| crystal | system | method | remark | Co 2p3/2 binding energy shift relative to the substrate peak [eV] | Co 2p3/2 initial-state shift vs. the substrate line [eV] | final-state (screening) contribution to the Co 2p3/2 binding energy shift from the substrate line [eV] |
|---|---|---|---|---|---|---|
| adsorbate-free Co(0001) | surface Co atom (bonded to 9 Co, and to W of the adsorbate; level with the adsorbate-free surface's top heavy atom) beside the adsorbed product of the step WF5* → WF4* + F* (earlier: WF6 dissociates at its bond to F), coverage 1.19 per nm² | r²SCAN ΔSCF on r²SCAN+rVV10 geometries | its lab check passed, but had no case like this; the product may have lower forms; about the mean of a spin-split line | 0.41 | 0.13 | 0.28 |